ordered RbI0.25Cl0.75 [Pm-3m] / PBE / linear birefringence (e-ray index minus o-ray index) 0.000
ordered Sn0.75Si0.25C [P-43m] / PBEsol / linear birefringence (e-ray index minus o-ray index) 0.000
InScN2 [P-4m2], on the lattice of InGaN2 / PBEsol (remark: doubtful) / linear birefringence (e-ray index minus o-ray index) -0.026
rock-salt LiI / LDA / linear birefringence (e-ray index minus o-ray index) 0.000
ZnBeS2 [P3m1] / PBEsol (remark: doubtful) / linear birefringence (e-ray index minus o-ray index) 0.065
BeTe [F-43m], +0.75% biaxial strain in the (001) plane / PBEsol / linear birefringence (e-ray index minus o-ray index) -0.017
ordered Li2Se0.5S0.5 [R-3m], 1/1 SL / PBEsol / linear birefringence (e-ray index minus o-ray index) -0.004
ordered Na1.25Li0.75Te [P-43m] / PBEsol / linear birefringence (e-ray index minus o-ray index) 0.000
sphalerite-type CdTe, at a pressure of 1.5 GPa / PBEsol / linear birefringence (e-ray index minus o-ray index) 0.000
ordered Li2Te0.75S0.25 [Pm-3m] / PBEsol / linear birefringence (e-ray index minus o-ray index) 0.000
Ba3SrF8 [Pm-3m] / PBEsol / linear birefringence (e-ray index minus o-ray index) 0.000
Zn3BeS4 [P-43m] / PBEsol / linear birefringence (e-ray index minus o-ray index) 0.000
B2 CsCl / PBEsol / linear birefringence (e-ray index minus o-ray index) 0.000
Pb3CdF8 [Pm-3m] / PBEsol / linear birefringence (e-ray index minus o-ray index) 0.000
ordered RbBr0.75Cl0.25 [Pm-3m] / PBEsol / linear birefringence (e-ray index minus o-ray index) 0.000
SnTiCd2O6 [R3] / PBEsol / linear birefringence (e-ray index minus o-ray index) -0.139
Rb2O6IBr [R3m] / PBEsol / linear birefringence (e-ray index minus o-ray index) -0.149